According to PET-OMAD-S (machine-learned potential), CaAgRhH6 (#216) has a min. optical phonon freq. at Γ (imag. as negative) of 81.86 cm⁻¹.
According to DFT (r2SCAN), Cs2LiAlH6 (#164) has an effective mass of electrons of 0.44 m_0.
At the DFT-PBEsol level, PdAuZn (I4mm) (+1.5% biaxial strain in the (001) plane) shows an average DOS within approximately ±0.2 eV of the Fermi level of 0.317 states/eV per atom, a Fermi velocity averaged over the Fermi surface of 8.316 10⁵ m/s, a strain energy per atom of 1.370 meV per atom and an average in-plane stress (tensile positive) of 0.150 GPa.
At the DD-r2SCANH level, BaTa2O6 (C2/m) shows a computed lowest direct bandgap of 6.979 eV. In the lab, BaTa2O6 (tetragonal, P4/mbm) shows a band gap of 3.8 eV.
According to DFT (r2SCAN), HfTi2GeO8 (#35) has an atomic volume of 11 A^3/atom.
At the optB88-vdW level, Ag2HgSe4 (I41/a) shows a G_Hill of 8.17 GPa, an aggregate Young's modulus Y (VRH) of 22.80 GPa, a C11 of 50.29 GPa, a C12 of 42.05 GPa, a C13 of 23.58 GPa and a C33 of 52.85 GPa.
At the BEEF-vdW level, ordered Ba0.75Ca0.25 (#221) shows an atomic volume of 59 A^3/atom.
According to LDA+U, RbVI3 (#194) (remark: not the ground state) has a total magnetic moment per atom of 0.6 μB/atom.
At the MEAM (force field) level, MnFe3Co2Ni2 (#21) shows an atomic volume of 11 A^3/atom.
At the PET-OMat-S (machine-learned potential) level, HfIr2Cu (I4/mmm) (remark: without LO-TO splitting) shows a highest Γ-point phonon frequency of 178 cm⁻¹.
According to HSEsol, Na2CuPS4 (#82) has a C44 of 21.04 GPa, a Hill-averaged Poisson ratio of 0.375, a polycrystalline longitudinal sound velocity of 4.247 km s⁻¹, a polycrystalline transverse sound velocity of 1.897 km s⁻¹ and a Debye temperature (elastic) of 232.8 K.
According to mBEEF, MgHf2Au3 (#123) has an average DOS within approximately ±0.2 eV of the Fermi level of 0.724 states/eV per atom.
According to PBE0-1/3, Sc2GaN3 (#164) ((0001) biaxial strain, ε_∥ = +1%, ε_⊥ = 0) has a computed band gap E_g of 3.2 eV.
According to rev-vdW-DF2, SrCuIn2Ge (I4mm) has an average DOS within approximately ±0.2 eV of the Fermi level of 0.253 states/eV per atom.
At the DFT-PBEsol level, Au3Ni (#194) shows an average DOS within approximately ±0.2 eV of the Fermi level of 0.602 states/eV per atom.
According to DFT-PBEsol, SrPd2GeP (#107) has a C33 of 161.9 GPa, a C44 of 56.84 GPa, an orientationally averaged unscreened plasma frequency of 4.680 eV, a Drude ħω_p (ab-plane component) of 4.150 eV, a ħω_p,c of 5.591 eV and an orientationally averaged ρλ figure of merit of 13.63 10⁻¹⁶ Ω m².